Q: What does HSE06-D3//r2SCAN+rVV10 give for dichloro(tetramethylethylenediamine)cobalt adsorbed on α-cristobalite SiO2(101) with 4.9 single silanols per nm² (coverage 0.61 per nm², intact) (remark: the same calculation in r2SCAN+rVV10 missed its lab check)?
A: The E<sub>ad</sub> (negative values indicate attraction to the surface) is -1.37 eV.

Task: estimate the transition-state theory on rev-vdW-DF2//r2SCAN+rVV10 result for the reaction Mo(C6H6)2 → C12H11Mo* + H* (by C-H scission) at a full inhibitor layer of aniline (bound by aniline → C6H6N* + ½ H2; 2.0 per nm²) on clean W(110) surface (surface cell area 1.48 nm², p = 10 Pa) (remark: not checked against measurements; a spectator ligand has slipped on or left its metal; a structure isn't fully relaxed; an unconfirmed saddle; assumes that the H is carried off; other bonds change too; with estimated vibrations).
Answer: log10 of the site-normalised net rate (s⁻¹) at 150 °C, parallel reactions not considered -4.6, log10 of the site-normalised net rate (s⁻¹) at 250 °C, parallel reactions not considered -3.9 and log10 of the site-normalised net rate (s⁻¹) at 350 °C, parallel reactions not considered -3.3